Computed values

We ran HSE06 on cubic CsF₆FrPb₂ (Fm3̄m, No. 225) (-1.6% (111) biaxial strain) and found that its mean atomic volume is 22.9 Å³ per atom.
We ran PET-OMAD-S (machine-learned potential) on tetragonal InZr₂ (I4/mmm, No. 139) and found that its mean atomic volume is 21.9 Å³ per atom.